Crystal  Space group  Case  Functional  Remark  E − E(Amm2 ordering) [meV per atom]
GaSc2N3  Cmcm  Cmcm order with 22% unlike pairs  GGA-PBEsol  -  -28.49
WNbB2  P1  P1 ordering, 60% unlike pairs  MS0  doubtful: it includes the strain energy of another functional's geometry  -0.992
Ga3Cu2NiZrSc2  Cm  -  HSE06  doubtful: it includes the strain energy of another functional's geometry  -1.638
LiPdSr2As2  Pmmn  -  GGA-PBEsol  doubtful  13.41
Au2VNb3  P1  -  MS-B86bl  doubtful: it includes the strain energy of another functional's geometry  9.003
WMoRuCo5  C2  -  HSE06  doubtful: it includes the strain energy of another functional's geometry  -1.799
SnGa2Pd3Sr3  Cm  -  optB88-vdW  doubtful: it includes the strain energy of another functional's geometry  -3.282
ordered In0.5Ga0.5BP2  C2  C2 ordering  GGA-PBEsol  -  -9.614
Al4CuPtCaSr  P1  -  BEEF-vdW  doubtful: it includes the strain energy of another functional's geometry  3.729
CoFeB2  P2_1/m  P21/m ordering, 60% unlike pairs  r²SCAN  doubtful: it includes the strain energy of another functional's geometry  12.74
WMoRu5Ir  P1  -  MACE-MPA-0 (machine-learned potential)  -  4.691
MoVB2  Cc  -  BLYP  doubtful: it includes the strain energy of another functional's geometry  13.86
CaMgZn2Se4  Pm  -  MACE-MPA-0 (machine-learned potential)  -  -11.67
Pb3CdSSe3  Amm2  Pm ordering  LDA  doubtful: it includes the strain energy of another functional's geometry  -10.03
RhCrV2Ta2  P2/m  -  mBEEF  doubtful: it includes the strain energy of another functional's geometry  37.11
NaLi2Ba3SbBi2  Imm2  -  r²SCAN  doubtful: it includes the strain energy of another functional's geometry  -0.237
NiCoFe2B4  Cm  -  RPA@PBEsol  doubtful: it includes the strain energy of another functional's geometry  2.536
ordered Ga0.25Al0.75P0.5As0.5  Cmm2  -  HSE06  -  0.293
Mg6Ba2Si2Ge  Cm  -  LDA  doubtful: it includes the strain energy of another functional's geometry  0.060
InTlKF7  Immm  Imm2 ordering, 100% unlike pairs  HSE06  -  -2.824
ordered Cd0.25Hg0.75S0.5Te0.25Se0.25  Imm2  Imm2 ordering, 100% unlike pairs  GAM  doubtful: it includes the strain energy of another functional's geometry  -8.152
B2PN  Pm  -  B3PW91  doubtful: it includes the strain energy of another functional's geometry  6.874
GaRuFe  P1  -  HSE06  doubtful: it includes the strain energy of another functional's geometry  55.47
Mg2Cd2S3Se  Cmm2  -  SCAN+rVV10  doubtful: it includes the strain energy of another functional's geometry  -1.031